formula	case	functional	remark	log10 of the first-order rate constant for reaction of the adsorbed species, in s⁻¹, at 400 °C
TiN (100), bare	reaction MoCl5 → MoCl5* (between the inhibitors) at a full inhibitor layer of 1-hexyne (bound by BuCCH → C6H9* + ½ H2; 5.6 per nm²), 1.78 nm² periodic slab, gas held at 10 Pa	transition-state theory on optB88-vdW//r2SCAN+rVV10	not checked against measurements; from a constrained structure, not a true saddle; the adsorbed precursor is ionized, so this holds only at about one per cell; the inhibitors move aside, over an unknown barrier; the top may be a constrained point on the way into the layer; with estimated vibrations	3.5